Simulation summary

[LDA (VWN)] Ge2Si [I4/mmm, no. 139]: calculated E_g = 0.00 eV
[rev-vdW-DF2] indium(I) bromide [Cmcm, no. 63], 2D slab, number of layers: 1: EA = 2.67 eV
[DFT (r2SCAN)] L12 AuTi3 (111) surface, 9.3 Å thick film: average DOS within approximately ±0.2 eV of the Fermi level = 1.442 states/eV per atom
[PW91] Sr-122 (101) surface [I4/mmm, no. 139], 7.4 Å thick film (remark: doubtful): calculated E_g = 0.00 eV
[rev-vdW-DF2] WGeSi (110) surface [I4mm, no. 107], 9.2 Å thick film: average DOS within approximately ±0.2 eV of the Fermi level = 0.558 states/eV per atom
[EAM (force field)] CoNiCuAl3 [Amm2]: volume per atom = 13.4 A^3/atom
[SevenNet-0+D3(BJ) (machine-learned potential)] ScSb3SeTe5 [Cm, no. 8]: volume per atom = 28.6 A^3/atom
[DFT (LDA)] ordered Ba0.5Ca0.5FCl [P4mm, no. 99], S_{F}, 1-in-8 replacement: lattice constant a = 4.221 Å, lattice parameter c = 6.804 Å, mean dopant–neighbour distance over the 10 closest atoms = 3.017 Å, volumetric strain based on volume per atom = 7.278 %
[DFT-PBEsol] ordered Ta0.5Nb0.5As0.5P0.5 (010) surface [Imm2, no. 44], 5.1 Å thick film: vacuum work function = 4.50 eV
[DFT-PBE] GaAlO3 [R3, no. 146], Pb_{Ga} (6-fold site), 1-in-8 replacement: lattice constant a = 5.075 Å, lattice parameter c = 13.80 Å, mean dopant–neighbour distance over the 6 closest atoms = 2.277 Å, volumetric strain based on volume per atom = 4.369 %
[DFT-PBE] TiNbC2 [P4/mmm, no. 123], O_{i}⁰, calculated in a cell of 32 atoms: average DOS within approximately ±0.4 eV of the Fermi level = 0.307 states/eV per atom
[DFT-PBE] MgAl2 (100) surface [Cmcm, no. 63], 4.2 Å thick film (remark: doubtful): average DOS within approximately ±0.2 eV of the Fermi level = 0.413 states/eV per atom
[DFT-PBEsol] CsScBr2Cl [P4/mmm]: D_calc = 4.248 g/cc, average nearest-neighbour interatomic distance = 2.824 Å, lattice constant a = 5.369 Å, lattice parameter c = 5.061 Å, mean separation ⟨d⟩ between bromine and its 2 closest neighbors = 2.684 Å, mean separation ⟨d⟩ between chlorine and its 2 closest neighbors = 2.530 Å
[DFT-PBE] Mg3ZnO4 [Pm-3m], N substituting for O (next to 6 Mg), 1 in 16: lattice constant a = 4.285 Å, mean dopant–neighbour distance over the 6 closest atoms = 2.143 Å, volumetric strain based on volume per atom = 0.683 %
[revPBE] In3Al2GaP3As3 [Cm, no. 8] (remark: doubtful: it includes the strain energy of another functional's geometry): ΔH_f = -0.34 eV per atom
[DFT-PBE] ordered W0.5Mo0.5GeSi (010) surface [Cm, no. 8], 8.2 Å thick film: specific surface energy = 2.22 J/m^2
[PBE+D3(BJ)] Sb2S3 [Pnma], sheet, 3 layers: E_vac − E_VBM = 5.38 eV
[DFT (r2SCAN)] CoCu2 (110) surface [C2/m, no. 12], 4.7 Å thick film: vacuum work function = 4.21 eV
[WC] ordered Si0.75Sn0.25 [P-4m2, no. 115], Ga_{Si} (next to 4 Si), doped at 1 in 24, biaxially strained by +1.6% in the (001) plane: calculated widest band gap in the vicinity of the Fermi level = 0.273 eV, calculated HOMO-LUMO energy gap ΔE_HL = 0.000 eV
[PET-OMat-S (machine-learned potential)] MoPAs [Cmc21, no. 36]: volume per atom = 15.9 A^3/atom
[DFT (LDA)] Cr3S4-type tricobalt tetraselenide (001) surface, 5.3 Å thick film: average DOS within approximately ±0.2 eV of the Fermi level = 0.855 states/eV per atom, spin polarization ratio near the Fermi energy = -7.60 %, largest atomic spin magnetic moment = 0.616 Bohr magnetons
[DFT-PBEsol] cesium tin(IV) iodide double perovskite (111) surface, 6.7 Å thick film: average nearest-neighbour interatomic distance = 3.093 Å, distance between the top and bottom atomic planes of the slab = 3.318 Å, shortest interatomic distance = 2.871 Å
[PBE+D3(BJ)] β-GaSe [P63/mmc], sheet, 4 layers: cleaving energy = 0.30 J/m^2
[HSEsol] ZrSnS4 [P2/m], sheet, 2 layers: EA = 6.29 eV